Simulation summary

Calculations on Na7Co2O6 (space group C2/c) with DFT-PBE yield a theoretical energy band gap of 0.0 eV.
Calculations on SnF4 (tin(IV) fluoride) (space group I4/mmm) with optB88-vdW yield a theoretical energy band gap of 3.2 eV.